First-principles data

| formula | system | theory | H-Mg bond length (4 nearest Mg atoms) [Å] | spring constant along the H–Mg axis for each of the 4 nearest Mg atoms [eV/Å²] | H-O bond length (4 nearest O atoms) [Å] | spring constant along the H–O axis for each of the 4 nearest O atoms [eV/Å²] |
|---|---|---|---|---|---|---|
| rocksalt magnesium oxide | interstitial H atom, charge state -1 | r2SCAN meta-GGA | 1.76 | 4.6 | 2.08 | 5.1 |